DFT results

Crystal & Case & Theory & Remark & Result \\
\hline
gallium nitride & nitrogen vacancy neighboring indium incorporated on the gallium sublattice (VN–InGa), charge 0, spin 1/2, about Cs symmetry, nucleus: Ga with 3 N at 1.93 to 1.97 Å, 3.32 Å from the atom with the most spin, mean of 2 alike & HSE06 & - & quadrupole coupling eQVzz/h of ⁶⁹Ga 34.8 MHz; field-gradient asymmetry η 0.37; net spin on the atom (in its Voronoi cell) 0.128 electrons; net s spin on the atom (in its PAW sphere) 0.029 electrons; net p spin on the atom (in its PAW sphere) 0.037 electrons; net d spin on the atom (in its PAW sphere) 0.006 electrons \\
bare Ru(10-10) surface & ordered monolayer of the phosphonic acid C8H19O3P (R-PO(OH)2 → RPO3H* + ½ H2, R = octyl), 4.36 molecules per nm², 1 per cell & optB88-vdW on rev-vdW-DF2 geometries & not checked against measurements & reaction energy per molecule (from the uncoated surface and the gas, negative if favourable) -3.36 eV \\